First-principles data

reaction RuO(dmpd)* → RuO* + dmpd* on Ru(0001), dmpd: 2,4-dimethylpentadienyl
functional: harmonic transition-state theory on rev-vdW-DF2
remark: this method missed its lab check on barriers; the barrier may be far too high, as the path may not begin at the reactant's lowest pose; an earlier saddle may be higher
log10(kf/s⁻¹) at 200 °C: 2.2
log10(kf/s⁻¹) at 300 °C: 4.0
log10(kf/s⁻¹) at 400 °C: 5.3
log10 of the reverse rate coefficient in s⁻¹ per surface site at 300 °C, for unit coverages of the reacting species: 2.7